Simulation summary

- spinel Mn ferrite (space group Fd-3m, cubic): hybrid DFT (HSE06) density of states within about 0.4 eV of the Fermi level 0.001 states/eV per atom, largest spin moment on one atom 4.330 μB; vs measured: ordered moment = 4.6 μB (spinel, for Mn, 4.2 K, tetrahedral A site, neutron diffraction)